First-principles data

SevenNet-0+D3(BJ) (machine-learned potential) predicts that a (10-10)-oriented surface of wurtzite CdTe in No. 186 (d_slab = 12.1 Å) has a surface energy γ of 0.31 J m⁻².

PET-OMAD-S (machine-learned potential) gives a (11-20)-oriented surface of hexagonal MoP (d_slab = 8.0 Å) a surface energy γ of 2.56 J m⁻².

DFT-PBE predicts that a (11-20)-oriented surface of Co-Cu compound CoCu in No. 166 (d_slab = 3.7 Å) has a surface energy γ of 1.97 J m⁻².

MEAM (force field) predicts that a (110)-oriented surface of L10 NiFe (d_slab = 3.5 Å) has a surface energy γ of 2.06 J m⁻².

DFT-PBE predicts that the (100) surface of NiSi2 in I4/mcm (11.0 Å film) (remark: doubtful: it includes the strain energy of another functional's geometry) has a surface energy γ of 1.13 J m⁻².

DFT (LDA) predicts that the (11-20) surface of TiS in P-6m2 (11.2 Å film) has a surface energy γ of 2.16 J m⁻².

DFT-PBE gives a (10-10)-oriented surface of potassium platinum fluoride (K2PtF6) in No. 164 (d_slab = 10.2 Å) a surface energy γ of 0.18 J m⁻².

DFT (LDA) predicts that the (11-20) surface of ScH2Cl in P6/mmm (3.6 Å film) has a surface energy γ of 0.65 J m⁻².

PBE+D3(BJ) gives a (110)-oriented surface of cubic CdSe in No. 216 (d_slab = 12.9 Å) (remark: doubtful: it includes the strain energy of another functional's geometry) a surface energy γ of 0.46 J m⁻².

EAM (force field) predicts that the (0001) surface of hcp Ag in P63/mmc (7.2 Å film) has a surface energy γ of 0.62 J m⁻². When Ag (Fm-3m) is measured, the mean surface energy is 1.14 J/m² (crystal-vapour).

PBE+D3(BJ) predicts that a (010)-oriented surface of ordered Ge0.5Si0.5O2 in No. 14 (d_slab = 8.6 Å) (remark: doubtful: it includes the strain energy of another functional's geometry) has a surface energy γ of 1.29 J m⁻².

DFT-PBE gives the (0001) surface of ilmenite-type ZnSnO3 in R-3 (4.8 Å film) a surface energy γ of 0.33 J m⁻².

PET-OMAD-S (machine-learned potential) predicts that a (010)-oriented surface of Ti-Mo-Al compound TiMoAl6 in No. 12 (d_slab = 7.6 Å) has a surface energy γ of 1.89 J m⁻².

DFT-PBEsol predicts that a (10-10)-oriented surface of Co-Fe compound CoFe in No. 166 (d_slab = 4.3 Å) has a surface energy γ of 2.77 J m⁻².

PET-MAD-S 1.6+D3(BJ) (machine-learned potential) predicts that a (11-20)-oriented surface of AlBN2 in No. 156 (d_slab = 12.8 Å) has a surface energy γ of 0.89 J m⁻².

PW91 gives a (11-20)-oriented surface of InGaBP3 in No. 156 (d_slab = 5.6 Å) (remark: doubtful: it includes the strain energy of another functional's geometry) a surface energy γ of 0.43 J m⁻².

DFT-PBEsol gives a (100)-oriented surface of ordered Hf0.5Ti0.5Ge0.5Si1.5 in No. 5 (d_slab = 8.6 Å) a surface energy γ of 1.83 J m⁻².

rev-vdW-DF2 gives a (010)-oriented surface of Y-Ru compound Y3Ru in No. 62 (d_slab = 4.5 Å) (remark: doubtful: it includes the strain energy of another functional's geometry) a surface energy γ of 1.05 J m⁻².

MACE-MPA-0 (machine-learned potential) predicts that a (001)-oriented surface of magnesium zinc oxide (MgZn2O3) in No. 71 (d_slab = 4.5 Å) has a surface energy γ of 1.56 J m⁻².

PET-MAD-S 1.6 (machine-learned potential) predicts that a (110)-oriented surface of rock-salt ZnO (d_slab = 4.5 Å) has a surface energy γ of 1.93 J m⁻².

DFT-PBE predicts that a (010)-oriented surface of TiTaSiGe in No. 8 (d_slab = 3.6 Å) has a surface energy γ of 1.70 J m⁻².

revPBE predicts that the (10-10) surface of InSn in P63/mmc (15.9 Å film) (remark: doubtful: it includes the strain energy of another functional's geometry) has a surface energy γ of 0.33 J m⁻².

PET-OMat-S (machine-learned potential) predicts that a (100)-oriented surface of Li-Sn compound Li2Sn5 in No. 127 (d_slab = 10.2 Å) has a surface energy γ of 0.41 J m⁻².

DFT-PBEsol gives a (110)-oriented surface of fluorite CdF2 in No. 225 (d_slab = 21.0 Å) a surface energy γ of 0.58 J m⁻².